Calculated properties

Ag₂PdF₅ in C2/c | r²SCAN | theoretical band gap 0.00 eV
Ni₂B(001) surface in Pnma, 9.3 Å film | LDA (remark: doubtful: it includes the strain energy of another functional's geometry) | surface energy 2.61 J/m2